V<sub>2</sub>FeIr [No. 131] / DFT (r2SCAN) (remark: the magnetic order is undecided) / maximum on-site magnetic moment: 2.92 μ_B / saturation magnetisation μ_0M_s: 0.64 T / abs((N_↑ − N_↓)/(N_↑ + N_↓)) at E<sub>F</sub>: 19 % / energetic preference for ferromagnetism over the lowest-lying alternative ordering: 2 meV per magnetic atom